First-principles data

tetragonal Pb2Sc5Zr2N6 (I4/mmm); r²SCAN+rVV10 (remark: the magnetic order is undecided); net spin moment 0.0 μB/atom
V4Cd2C3 (P-3m1); DFT (r2SCAN); net spin moment 0.0 μB/atom
orthorhombic TaRu2 (Immm); DFT (r2SCAN); net spin moment 0.0 μB/atom
tetragonal Ni3Cu2 (I4/mmm); DFT (r2SCAN) (remark: the magnetic order is undecided); net spin moment 0.4 μB/atom